First-principles data

IrCo₇Ni₂(100) slab (space group No. 12), 18.7 Å film; DFT-r2SCAN; work function φ 4.5 eV